According to DFT-r2SCAN, V3Ni10Cu5Pb2 [Pmm2] has an elongation of the Wulff shape of 1, a particle flatness (Wulff model) of 7.15, a Wulff area fraction of the main facet family of 79 %, a surface energy weighted by Wulff facet area fractions of 0.60 J m⁻², an E_form (5 nm NP) of 0.037 eV atom⁻¹ and a particle sphericity from the Wulff construction of 0.53.

According to DFT-r2SCAN, marcasite-type NaO2 has an elongation of the Wulff shape of 1.39, a particle flatness (Wulff model) of 1.32, a Wulff area fraction of the main facet family of 76 %, a surface energy weighted by Wulff facet area fractions of 0.25 J m⁻² and an E_form (5 nm NP) of -0.825 eV atom⁻¹.

According to DFT-r2SCAN, Ti4ZnN2 [Cmcm] has an elongation of the Wulff shape of 1.08, a particle flatness (Wulff model) of 1.07, a Wulff area fraction of the main facet family of 48 %, a surface energy weighted by Wulff facet area fractions of 2.12 J m⁻², an E_form (5 nm NP) of -1.068 eV atom⁻¹ and a particle sphericity from the Wulff construction of 0.91.

At the r²SCAN+rVV10 level, perovskite LaYO3 shows an elongation of the Wulff shape of 1.01, a particle flatness (Wulff model) of 1.05, a surface energy weighted by Wulff facet area fractions of 1.35 J m⁻², an E_form (5 nm NP) of -3.655 eV atom⁻¹ and a particle sphericity from the Wulff construction of 0.94.

As measured, Al2O3 (R-3c) has a mean surface energy of 1 J/m² (from equilibrium with liquid nickel, sessile drop). At the DFT-r2SCAN level, sapphire (Al2O3) shows an elongation of the Wulff shape of 1, a particle flatness (Wulff model) of 1.04, a Wulff area fraction of the main facet family of 43 %, a surface energy weighted by Wulff facet area fractions of 1.99 J m⁻², an E_form (5 nm NP) of -3.174 eV atom⁻¹ and a particle sphericity from the Wulff construction of 0.94.

At the r²SCAN+rVV10 level, ScTe4 [P4/mcc] (remark: with most of the surface rearranged) shows an elongation of the Wulff shape of 1.36, a particle flatness (Wulff model) of 1, a surface energy weighted by Wulff facet area fractions of 0.34 J m⁻², an E_form (5 nm NP) of -0.568 eV atom⁻¹ and a particle sphericity from the Wulff construction of 0.93.

At the DFT-r2SCAN level, low-pressure Mg3BN3 shows an elongation of the Wulff shape of 1.94, a particle flatness (Wulff model) of 1, a Wulff area fraction of the main facet family of 46 %, a surface energy weighted by Wulff facet area fractions of 1.36 J m⁻², an E_form (5 nm NP) of -0.896 eV atom⁻¹ and a particle sphericity from the Wulff construction of 0.90.

According to DFT-r2SCAN, Pb2Zr11N10 [C2/m] has an elongation of the Wulff shape of 1.01, a particle flatness (Wulff model) of 15.06, a Wulff area fraction of the main facet family of 89 %, a surface energy weighted by Wulff facet area fractions of 0.27 J m⁻² and a particle sphericity from the Wulff construction of 0.35.

According to DFT-r2SCAN, Mn2Pd5Sn [Pbam] has an elongation of the Wulff shape of 1.01, a particle flatness (Wulff model) of 1, a Wulff area fraction of the main facet family of 30 %, a surface energy weighted by Wulff facet area fractions of 1.43 J m⁻², an E_form (5 nm NP) of -0.342 eV atom⁻¹ and a particle sphericity from the Wulff construction of 0.94.

At the r²SCAN+rVV10 level, NaNb6Ge6Sb6 [Amm2] shows an elongation of the Wulff shape of 1, a particle flatness (Wulff model) of 2.33, a Wulff area fraction of the main facet family of 49 %, a surface energy weighted by Wulff facet area fractions of 1.02 J m⁻², an E_form (5 nm NP) of -0.188 eV atom⁻¹ and a particle sphericity from the Wulff construction of 0.81.

At the DFT-r2SCAN level, Ti17O32 [Imm2] shows an elongation of the Wulff shape of 1.32, a particle flatness (Wulff model) of 1.05, a Wulff area fraction of the main facet family of 44 %, a surface energy weighted by Wulff facet area fractions of 0.82 J m⁻², an E_form (5 nm NP) of -3.201 eV atom⁻¹ and a particle sphericity from the Wulff construction of 0.86.

At the r²SCAN+rVV10 level, antiperovskite Sr3GeO [Pnma] shows an elongation of the Wulff shape of 1.05, a particle flatness (Wulff model) of 1, a Wulff area fraction of the main facet family of 57 %, a surface energy weighted by Wulff facet area fractions of 0.79 J m⁻², an E_form (5 nm NP) of -1.473 eV atom⁻¹ and a particle sphericity from the Wulff construction of 0.91.